First-principles data

At the BEEF-vdW level, Al<sub>Cu</sub> in orthorhombic copper germanate [Pmma, No. 51] (substitution level 1/8) (remark: not the ground state; doubtful: it includes the strain energy of another functional's geometry) shows a substitution energy of -5.7 eV. At the r²SCAN level, Si substituting for C in Yb2CN2O2 [P-3m1] (1 in 4) shows a substitution energy of 1.9 eV. According to r²SCAN, Be<sub>Ir</sub> in rutile-type iridium oxide (substitution level 1/8) has a substitution energy of -2.2 eV. At the MACE-MPA-0 (machine-learned potential) level, Mo<sub>Al</sub> (site 1 of 3) in h-TiAl<sub>2</sub> (substitution level 1/24) shows a substitution energy of 0.6 eV. At the GAM level, La<sub>Sr</sub> in rhombohedral Ga1 Mg1 Ni1 Sr1 [R3m, No. 160] (substitution level 1/8) (remark: doubtful: it includes the strain energy of another functional's geometry) shows a substitution energy of -0.5 eV. At the HSE06 level, Re<sub>Ga</sub> in chalcopyrite silver gallium telluride (substitution level 1/8) (remark: doubtful: it includes the strain energy of another functional's geometry) shows a substitution energy of 3.5 eV. According to r2SCAN-L, Cl<sub>S</sub> (3-fold site) in trigonal Ag2 S6 Sb1 V3 [P31m, No. 157] (substitution level 1/18) (remark: doubtful: it includes the strain energy of another functional's geometry) has a substitution energy of -0.1 eV. At the HSE06 level, Cd<sub>Rh</sub> in L10 VRh (substitution level 1/16) shows a substitution energy of 1.4 eV. At the GGA-PBEsol level, In<sub>B</sub> in tetragonal B1 Cu1 O2 [I-42d, No. 122] (substitution level 1/10) shows a substitution energy of 3.3 eV. According to GGA-PBEsol, Na<sub>Sr</sub> in triclinic Bi2 Mg2 Sr1 [P-1, No. 2] (substitution level 1/5) has a substitution energy of 1.3 eV. According to r²SCAN, Au<sub>Pd</sub> in monoclinic In4 Pd1 Sr1 [P2<sub>1</sub>/m, No. 11] (substitution level 1/4) (remark: doubtful) has a substitution energy of 0.4 eV. According to r2SCAN+D4, Se<sub>I</sub> in monoclinic Be1 I4 Zn1 [C2, No. 5] (substitution level 1/24) (remark: doubtful: it includes the strain energy of another functional's geometry) has a substitution energy of 1.6 eV.